Calculated properties

wurtzite GaN [P63mc], Fe on Ga's site next to S on N's site, charge +1, spin 5/2, about C3v symmetry; r²SCAN on HSE06 geometries; integrated spin density summed over all Fe sites 3.92 electrons; integrated spin density summed over all Ga sites 0.13 electrons; integrated spin density summed over all N sites 0.81 electrons; integrated spin density summed over all S sites 0.14 electrons